Computed values

* Nb4SnC2Bi in P-6m2: r2SCAN meta-GGA Nb–C nearest-neighbor distance 2.21 angstrom, Nb–Sn nearest-neighbor distance 2.98 angstrom, Nb–Bi nearest-neighbor distance 3.02 angstrom
* BaPdBi2 in Cmmm: r2SCAN+rVV10 N(E_F) 0.17 per eV per atom
* BaCu3F12Na4 in Im-3: r2SCAN meta-GGA magnetic moment at the Cu site 0.76 μ_B, magnetic moment at the F site 0.06 μ_B
* P2ScY in R-3m: r2SCAN meta-GGA Bader volume averaged over Y sites 14.7 Å^3, Bader volume averaged over Sc sites 10.8 Å^3, Bader volume averaged over P sites 28.9 Å^3
* GaNiSb in F-43m: r2SCAN meta-GGA density of states at the Fermi energy including spin-orbit interaction 0.34 per eV per atom
* Ba4OSb2 in P21/m: r2SCAN+SOC VB spin splitting 0.00 meV, valence-band spin-splitting constant 0.00 eV Å, conduction-electron spin splitting 0.00 meV, spin-splitting parameter α of the conduction band 0.00 eV Å
* Ca4LaPd2 in P21/m: r2SCAN meta-GGA N(E_F) 0.84 per eV per atom
* CrO9P3 in P21/c: r2SCAN+U V_zz(Cr) -0.37 ×10²¹ V/m², η_Q(Cr) 0.30, Cr NQCC (absolute value) 1.33 MHz, highest zero-field quadrupole resonance frequency of the Cr nuclei 0.678 MHz
* Ba2CuHgO4 in P4/mmm: r2SCAN+U O 2p electron count per atom (filled states) 5.2, O 2p-band center vs. VBM (occupied states) -2.55 eV
* BiGeSc4Se2 in P2/m: r2SCAN meta-GGA Bi 6s electron count per atom (filled states) 1.6, band center ε_6s − E_F of occupied Bi states -11.55 eV, Bi 6p electron count per atom (filled states) 3.9, band center ε_6p − E_F of occupied Bi states -2.85 eV, Se 4p electron count per atom (filled states) 4.8, band center ε_4p − E_F of occupied Se states -4.75 eV
* CaGaPdSn in R3m: r2SCAN meta-GGA Bader volume averaged over Ca sites 15.1 Å^3, Bader volume averaged over Pd sites 24.8 Å^3, Bader volume averaged over Ga sites 20.2 Å^3, Bader volume averaged over Sn sites 31.1 Å^3
* AcLa2Rb3Te6 in C2/m: r2SCAN+rVV10 La–Te nearest-neighbor distance 3.25 angstrom, Ac–Te nearest-neighbor distance 3.33 angstrom, Rb–Te nearest-neighbor distance 3.62 angstrom
* Cs4Ge2O7Zn in P-1: r2SCAN meta-GGA Ge NQCC (absolute value) 47.8 MHz, highest zero-field quadrupole resonance frequency of the Ge nuclei 7.67 MHz
* Sc3CoPd in Fmmm: r2SCAN meta-GGA (ρλ)_max (worst transport axis) 48.8 ×10⁻¹⁶ Ω m²
* EuHNiSb in P3m1: r2SCAN meta-GGA net spin moment 0.0 μB per atom
* Ce2K3S6Tl in C2/m: r2SCAN+SOC VB spin splitting 0.00 meV, valence-band spin-splitting constant 0.00 eV Å, conduction-electron spin splitting 0.00 meV, spin-splitting parameter α of the conduction band 0.00 eV Å